Compound & Space group & Case & Functional & Remark & Result & observed \\
\hline
PdNiGe2 & Pmn21 & +3% uniaxial strain along [001] & PBE & - & density of states within about 0.2 eV of the Fermi level 0.290 states/eV per atom & - \\
ordered Zr0.5Ti0.5O2 & P-4m2, #115 & at 10 GPa & r2SCAN & doubtful & electron effective mass 1.09 m_e & - \\
ScIn7N8 & C2/m & -3% uniaxial strain along [001], other dimensions held & GFN1-xTB (tight binding) & - & energy relative to the unstrained cell 8.656 meV/atom; uniaxial stress, positive in tension -8.437 GPa & - \\
SnGe2O6 & C222, #21 & constrained to the Ti2SnO6 lattice & PBEsol & - & mean distance to the nearest neighbour 1.803 Å; mean distance from the Ge site to its 4 nearest neighbours 1.783 Å & - \\
Li2TaNbSe6 & R3, #146 & - & LDA & - & electron effective mass 0.33 m_e & - \\
In4TeSe2S & P3m1, #156 & P3m1-type order, 12% pairs of dissimilar atoms & LDA & doubtful: it includes the strain energy of another functional's geometry & formation energy -0.43 eV/atom & - \\
BaSrIrO4 & I4mm, #107 & uniaxial [100] strain of -4.5% & MACE-MPA-0 (machine-learned potential) & - & volume 14.9 Å³/atom & - \\
In2GaAl3P6 & Cm, #8 & - & PBEsol & doubtful & electron effective mass 0.34 m_e & - \\
C3Si & P3m1, #156 & - & PBE+D3 & - & formation energy 0.40 eV/atom & - \\
Au4In7Sb & Amm2 & -3% uniaxial strain along [010] & PET-OMAD-S (machine-learned potential) & - & volume 23.5 Å³/atom & - \\
TiMoN2 & P-6 & -1% uniaxial strain along [1-100] & PET-OMat-S (machine-learned potential) & - & energy relative to the unstrained cell 0.994 meV/atom; uniaxial stress, positive in tension -3.163 GPa & - \\
FeSi-type RuSi & P213, #198 & uniaxial [111] strain of -3% & PBE & - & lowest optical phonon at the zone centre (negative if imaginary) 160.0 cm⁻¹ & - \\
CoNi2Cu2 & R3m, #160 & - & PBE & - & density of states within about 0.2 eV of the Fermi level 0.950 states/eV per atom; spin polarisation near the Fermi level -52.75 %; largest spin moment on one atom 1.655 μB & - \\
SrSc2NbO6 & R32 & - & PBEsol & - & density of states at the Fermi level 0.576 states/eV per atom & - \\
NaNbS2 & P63/mmc & - & revPBE & - & lowest optical phonon at the zone centre (negative if imaginary) 50.75 cm⁻¹ & - \\
TaNbO5 & P21/m & -4.5% biaxial strain in the (001) plane & PBE0@PBE & - & computed smallest direct gap 4.895 eV & - \\
h-BN & P63/mmc, #194 & +3.6% shear deformation between [1-100] and [11-20] & MS2 & doubtful & hole mass (harmonic mean over directions) 1.049 m_e & - \\
ordered NiSi0.75Ge0.25 & Pm, #6 & biaxially strained by -1.5% in the (010) plane & PBE & - & longest distance from Si to its first shell of neighbours 2.752 Å; strain normal to the (010) plane 2.042 % & - \\
SrIn2SbP & P63mc, #186 & - & LAK & doubtful: it includes the strain energy of another functional's geometry & formation energy -0.67 eV/atom & - \\
Sn2S3Se & P3m1 & -3.6% biaxial strain in the (0001) plane, other dimensions held & PBE+D3(BJ) & - & energy relative to the unstrained cell 31.57 meV/atom; mean in-plane stress, positive in tension -6.439 GPa & - \\
rock-salt CdS & Fm-3m & - & PBE & - & Poisson's ratio (Hill average) 0.293; longitudinal speed of sound in a polycrystal 4.549 km/s; transverse speed of sound in a polycrystal 2.459 km/s; elastic Debye temperature 296.8 K & CdS (P63mc): longitudinal speed of sound = 4.5 km/s (300 K), transverse speed of sound = 1.8 km/s (300 K), Debye temperature = 215 K (from elastic constants, low-temperature limit, T = 0); CdS (hexagonal, P63mc): Poisson's ratio = 0.38 (polycrystal, 293 K) \\
ordered Cd0.875Zn0.125Te & P3m1, #156 & - & PBE+D3(BJ) & - & computed smallest direct gap 0.756 eV & - \\
AgGaS2 & P-4m2, #115 & - & r2SCAN & - & formation energy -0.61 eV/atom & AgGaS2 (I-42d): formation enthalpy = -302.8 kJ/mol (298 K, EMF) \\
In3NPAs & P3m1, #156 & - & PET-OMat-S (machine-learned potential) & - & lowest optical phonon at the zone centre (negative if imaginary) 36.87 cm⁻¹ & - \\